DFT results

Q: What does MS1 give for a film with its surfaces parallel to the (0001) planes of Pd₃Rh₂ (≈11-Å-thick layer, film plane {111} in the underlying cubic frame, outermost Rh exchanged for Cu)?
A: The work function φ is 4.64 eV.

Task: estimate the HSE06 hybrid DFT result for a (112̄0)-oriented surface of rhombohedral ordered Cd₀.₅Zn₀.₅S₀.₇₅Se₀.₂₅ in R3m, no. 160 (8.0 Å slab).
Answer: electron affinity 3.74 eV